Calculated properties

Q: What does HSE06 ΔSCF on r2SCAN+rVV10 geometries give for a surface O atom (bonded to Si, and to W of the adsorbate; 0.1 Å below the adsorbate-free surface's top heavy atom; one of 2 alike) beside the adsorbed product of the step O-H* + O-WF5* → (O)2WF4* + HF (earlier: WF6 binds at O-H and loses F as HF) on α-cristobalite SiO2(101) slab with single (Q3) silanols at a coverage of 4.9 nm⁻² (areal coverage of 0.61 per square nanometer) (remark: its lab check passed, but had no case like this; the product may have lower forms)?
A: The O 1s BE (vs. E_vac of the adsorbate-free surface, one-point calibration to experiment) is 538.36 eV and the O 1s core-level shift with respect to the substrate line is 0.41 eV.

Task: estimate the PBEsol on r2SCAN geometries result for sodium diffusing by the vacancy mechanism in Nb (No. 229) (replacing niobium, with a niobium-site vacancy as its partner) (remark: the same calculation in r2SCAN missed its lab check on differences between solutes).
Answer: Q with thermal equilibrium vacancies 3.02 eV and activation energy of diffusion at a fixed vacancy concentration 0.16 eV

Task: estimate the ωB97X-D3(BJ) result for an intermediate minimum on the potential energy surface for the gas-phase ligand exchange MoO2F2 + TiCl4 → MoO2ClF + TiCl3F (2S+1 = 1, both reactant-side and product-side bonds present).
Answer: S_rel (298 K, 1 bar, separated reactants as zero) -159.1 J/(mol K) and q_Hirshfeld (first reactant fragment) -0.04 e

Q: What does harmonic transition-state theory on RPBE//rev-vdW-DF2 give for TiCl4* → TiCl3* + Cl* over Al-terminated Al3Ti(110) in the presence of 5.7 C2H5 per nm² (in-plane cell area 1.4 nm²) (remark: the program warned about an electronic state; the layer rearranges into a higher form than its reference, and a lower one may exist; only an estimate, as no saddle converged; may be too fast, as any rise to the separated fragments isn't counted; the reactant is unbound in this method, so this means little)?
A: The decadic logarithm of the forward rate coefficient in s⁻¹ at 200 °C is -7.9, the decadic logarithm of the forward rate coefficient in s⁻¹ at 300 °C is -4.3 and the decadic logarithm of the forward rate coefficient in s⁻¹ at 400 °C is -1.7.

Q: What does LAK on r2SCAN geometries give for a Ga atom (neighbours O at 1.78, 1.85, 1.91 and 1.96 Å; nearest metal In at 3.10 Å; 1.64 Å from the defect) at an O vacancy (charge +2; the missing O was bonded to 3 Ga; nearest metals Ga at 1.6 Å, Ga at 2.4 Å, Ga at 3.1 Å, In at 3.3 Å and Ga at 3.6 Å) in amorphous In-Ga oxide (In:Ga = 1:5) (remark: such values missed their lab check; a learned potential made the glass; includes a lasting rearrangement of the glass)?
A: The ⁷¹Ga quadrupolar coupling constant C_Q is 33.5 MHz and the quadrupolar asymmetry parameter η_Q is 0.70.

Q: What does TASK on r2SCAN geometries give for In2O3 (Ia-3) with Br on 2.08% of the O sites (9.5×10²⁰ cm⁻³) (periodic array of neutral dopants, at the undoped r2SCAN lattice, no spin-orbit coupling) (remark: the same calculation in HSE06 missed its lab check)?
A: The ΔE_BM (pristine host, rigid-band model, equal electron density) is 1.128 eV, the Drude effective mass of the dopant-free host with as many conduction electrons, modelled with rigid bands is 0.397 m₀ and the unscreened plasma energy of the undoped host in the rigid-band approximation at the same electron concentration is 1.82 eV.

Task: estimate the r2SCAN meta-GGA result for an In atom (bonded to 5 O; 3.90 Å from the defect) at interstitial H (charge +1; as a hydroxyl; nearest metals Zn at 2.3 Å, In at 2.6 Å, In at 2.7 Å, In at 2.8 Å and In at 3.0 Å) in amorphous oxide of In and Zn in the atomic ratio 2:1 (remark: such values missed their lab check, which had only other elements; a learned potential made the glass).
Answer: ¹¹⁵In C_Q 201 MHz and quadrupolar asymmetry parameter η_Q 0.73

Q: What does PBEsol ΔSCF on r2SCAN+rVV10 geometries give for an F atom (bonded to 2 Ti of the surface) of reacted HF (split into F (on Ti) and H (on O)) on hydroxylated anatase TiO2(001), with 4.7 terminal OH per nm² (coverage 0.78 per nm²) (remark: not checked against measurements; the real surface's full reconstruction is left out; other products may be lower)?
A: The F 1s BE shift (reference: F attached to H in HF vapor) is -5.19 eV.

Task: estimate the r2SCAN+rVV10 on r2SCAN geometries result for the recoil ejection of HfCl from the surface of amorphous HfO2 with 6.7 OH per nm², then modified (added HCl: 0.8 per nm²) (kick along the outward normal to the group HfCl as a whole, which has 6 Hf-O bonds to the surface and whose Hf lies 3.26 Å below the highest atom, 1.19 nm² cell at 0 K) (remark: not checked against measurements; a learned potential made the glass).
Answer: frozen-fragment dissociation energy for loss of neutral HfCl 21.50 eV

Task: estimate the ωB97X-D3(BJ) result for the oxidative addition Ir(CH2CHCH2)(CO)3(g) + N2H4(g) → Ir(CH2CHCH2)(NH2)2(CO)3(g).
Answer: ΔS_r(T = 298 K, P = 1 bar) -155.6 J/(mol K) and zero-point energy correction to the reaction enthalpy -1.0 kJ mol⁻¹

Task: estimate the binary-encounter-Bethe (BEB) theory on G0W0 levels//ωB97X-D3(BJ) result for gaseous AuO (name: gold monoxide) (remark: not checked against measurements).
Answer: k_ion (Maxwellian electrons, k_BT = 2 eV) 2.1e-16 m³/s, k_ion (Maxwellian electrons, k_BT = 3 eV) 1.8e-15 m³/s, k_ion (Maxwellian electrons, k_BT = 5 eV) 1.2e-14 m³/s and k_ion (Maxwellian electrons, k_BT = 10 eV) 5.8e-14 m³/s

Task: estimate the rev-vdW-DF2 result for the reaction Ir(C2H4)2(Cp)* → Ir(cyclo[CCHCHCHCH])(C2H4)2* + H* on Si-terminated IrSi(011) (axes b < a < c) (remark: this method missed its lab check; the barrier may be far too high, as the path may not begin at the reactant's lowest pose).
Answer: intrinsic activation energy of the surface step, from the adsorbed reactant 1.22 eV